Computed values

compound, symmetry, theory, conduction-band density-of-states effective mass [m0], effective density of states for electrons at T = 300 K [cm⁻³], energy separation to the next conduction band of the same spin [eV], effective mass of holes [m0], hole density-of-states effective mass [m0], valence-band effective DOS at 300 K [cm⁻³]
tetragonal Os₂ZnO₆, "P4₂/mnm, tetragonal", DFT-r2SCAN, 1.4, 4.3e+19, 0.19, 2.6, 9.7, 7.6e+20
Li3V(PO4)2, P-1, r2SCAN+U, 20, 2.3e+21, 1.29, 37, 22, 2.7e+21